Computed values

Compound; Symmetry; System; experimental value; Method; Remark; Result
CuAgLa2; P4/mmm, tetragonal; -; -; DFT (r2SCAN); without LO-TO splitting; maximum zone-center phonon frequency (no LO-TO splitting) 108 cm^-1
HfCu2S3; C2/m, monoclinic; -; -; PET-OMAD-S (machine-learned potential); -; average volume per atom 17.9 A^3/atom
Sc2Y2Se3S; Pm, monoclinic; -; -; DFT (LDA); -; average volume per atom 20.3 A^3/atom
AlPt2Hf2Sb; I-42d, tetragonal; -; -; revPBE0; -; theoretical E_gap 2.01 eV
rutile ruthenium(IV) oxide; -; -; band gap 0 eV (rutile, metallic, no gap); r2SCAN-L; -; theoretical E_gap 0.00 eV
Hg2Zn3MgO6; Pm, monoclinic; -; -; hybrid DFT (HSE06); -; "mean nearest-neighbour (NN) distance of zinc for a coordination number of 6 2.144 Å; mean nearest-neighbour (NN) distance of magnesium for a coordination number of 6 2.125 Å"
Al2ZnZr; P4/mmm, tetragonal; lattice fixed to that of ZrAuAl2; -; MS-PBEl; doubtful; average vF 8.018 10⁵ m/s
hexagonal SnFe3; -; ε_[1-100] = -0.5%, uniaxial; -; DFT (r2SCAN); -; lowest Γ-point phonon frequency excluding acoustic modes (imaginary reported as negative) 102.5 cm^-1
tin(II) telluride (SnTe); P63/mmc, hexagonal; -; SnTe (NaCl type, Fm-3m): band gap 0.18 eV (at L); hybrid DFT (HSE06); -; theoretical E_gap 0.00 eV
Al2NiCo; P4/mmm, tetragonal; -; -; r2SCAN+rVV10; -; average volume per atom 11.4 A^3/atom
B20 nickel monosilicide; P213, cubic; ε_[111] = -2.4%, uniaxial; -; AM05; -; "N(E) within ~0.2 eV of EF 0.323 states/eV per atom; strain energy per atom 4.262 meV per atom; σ_uniaxial (tensile > 0) -4.786 GPa"
CaMnSe2; R-3m, rhombohedral; -; -; optPBE-vdW; not the ground state; highest spin moment of any atom 4.346 μ_B
CoCa2O3; P-3m1, trigonal; -; -; hybrid DFT (HSE06); -; formation enthalpy -2.46 eV atom⁻¹
Al2MgSe4; I-42m, tetragonal; -; -; DFT (PBEsol); -; "polycrystalline shear modulus in the Voigt-Reuss-Hill approximation 17.93 GPa; Hill-averaged Young's modulus 46.57 GPa; single-crystal elastic constant C11 59.32 GPa; single-crystal elastic constant C12 46.06 GPa; single-crystal elastic constant C13 24.70 GPa"
gallium(III) oxide (Ga2O3); R3m, rhombohedral; biaxial ε∥ = -1%, (0001) plane; unstrained Ga2O3 (β, C2/m): smallest direct gap 4.9 eV (ARPES); optB88-vdW; -; theoretical minimum direct energy gap 1.710 eV
Co2SrGe2; I4/mmm, tetragonal; -; -; hybrid DFT (HSE06); -; average volume per atom 17.2 A^3/atom
Al4TaZr; F-43m, cubic; -; -; HISS; -; theoretical E_gap 0.00 eV
SrTlFCl2; P21/m, monoclinic; lattice fixed to that of TlCdFCl2; -; rVV10; -; lowest Γ-point phonon frequency excluding acoustic modes (imaginary reported as negative) 35.49 cm^-1
Zn2HgCdTe2Se2; Cm, monoclinic; -; -; DFT (r2SCAN); -; effective mass of electrons 0.07 m_e
B3 magnesium selenide; -; biaxial ε∥ = -1.2%, (111) plane; -; DFT (r2SCAN); -; average volume per atom 25.9 A^3/atom
Al4MgAs4Se; R3m, rhombohedral; -; -; DFT (LDA); doubtful: it includes the strain energy of another functional's geometry; formation enthalpy -0.59 eV atom⁻¹
BiCu2LiS4; I-42m, tetragonal; -; -; WC; -; formation enthalpy -0.39 eV atom⁻¹
CoRuTa; P63/mmc, hexagonal; at 9 GPa; -; DFT (PBEsol); -; lowest Γ-point phonon frequency excluding acoustic modes (imaginary reported as negative) 93.21 cm^-1
MoNbSi2C4; P3m1, trigonal; at 4 GPa; -; hybrid DFT (HSE06); -; average volume per atom 11.6 A^3/atom